Calculated properties

a-InGaZnO₄ (cooling rate 270 K/ps), In atom (neighbours O at 2.08, 2.16 and 2.25 Å; nearest metal Ga at 3.14 Å; 3.79 Å from the defect) with the most spin in its sphere at an O vacancy holding one H (charge 0; as H on metal; the missing O was bonded to 2 In, 1 Ga and 1 Zn; nearest metals Ga at 1.8 Å, Zn at 2.0 Å, In at 2.3 Å, In at 3.6 Å and In at 3.7 Å) by r²SCAN (remark: not checked against measurements; a learned potential made the glass; this method's Ga and In couplings were 30 to 70% too small in two measured radicals; the isotropic part lacks core polarization; this form is never the stable one in HSE06) -> isotropic ¹¹⁵In hyperfine coupling 6181 MHz, principal ¹¹⁵In hyperfine value (smallest in size) 6115 MHz, principal ¹¹⁵In hyperfine value (middle in size) 6119 MHz, principal ¹¹⁵In hyperfine value (largest in size) 6308 MHz